Calculated properties

Sc2Ru3RhAl4 (P4/mmm)
functional: r2SCAN
volumetric mass density: 6.76 g/cm3
decomposition energy (negative if stable): 15 meV/atom
cohesive energy (E_coh): 5.48 eV atom⁻¹
density of states at the Fermi level: 0.47 per eV per atom

GaCrSiO5 (Pnma), (010) surface
functional: r2SCAN
surface energy per unit area: 0.9 J m⁻²

Hf3NiPdPtAlSnSb (Cm)
functional: r2SCAN
ΔE_f: -0.8 eV atom⁻¹

Gd2MgNiO6 (P21/c)
functional: HSE06
theoretical VBM–CBM gap: 3.0 eV

CdInPTe (R3m)
functional: HSE06
theoretical VBM–CBM gap: 0.6 eV

Ag15MoI2F12 (C2/m)
functional: r2SCAN
remark: the magnetic order is undecided
maximum on-site magnetic moment: 2.81 μ_B
net magnetization: 0.11 T
energy advantage of parallel spin alignment over the best alternative arrangement: -10 meV per magnetic atom

VCo2Zn (Fm-3m)
functional: r2SCAN
shear modulus of elasticity: 108 GPa
modulus of elasticity: 271 GPa

(101) L10 FePd surface (P4/mmm), slab: large
functional: RPBE
O adsorption energy (RPBE): -0.05 eV

CdRe2O8 (Pa-3)
functional: HSE06
ΔE_f: -1.5 eV atom⁻¹

NaMgZnBeScSe5 (Pm)
functional: HSEsol
magnetic moment per atom: 0.0 μB/atom

Rb2Zn2ThSeS4 (Cmcm)
functional: r2SCAN
B_0: 28 GPa

La2AgSb3O11 (Pn-3)
functional: PBEsol
volumetric mass density: 6.98 g/cm3
decomposition energy (negative if stable): 52 meV/atom

Cs4RbTh10Ga24 (Pmm2)
functional: r²SCAN+rVV10
ΔE_f: -0.6 eV atom⁻¹

BeI2 (Ibam)
functional: HSE06+D3
theoretical VBM–CBM gap: 4.7 eV

KAl3Si2F18 (P-3m1)
functional: r2SCAN
ΔE_f: -3.6 eV atom⁻¹

GaGeS2 (P-3m1)
functional: r²SCAN+D4
shear modulus of elasticity: 22 GPa
modulus of elasticity: 54 GPa